Simulation summary

Q: What does PBEsol give for the point defect Ge_{P} (site 1 of 2) in a sheet of BrClP₂Zr₂ (25% Ge-doped, at an in-plane biaxial strain of -2%)?
A: The calculated HOMO-LUMO energy gap ΔEHL is 0.000 eV.